Calculated properties

Compound; Space group; Case; Functional; Theoretical band-gap energy [eV]
PdIn2; I4/mcm; -; SCAN+rVV10; 0.00
CsNa2TaSe3O; Cm; -; B3LYP; 3.85
Cs2MoI3Br3; P-3m1; +2% biaxial strain in the (0001) plane; DFT (PBEsol); 0.00
Pt2FeNi; Imm2; -; HSEsol; 0.00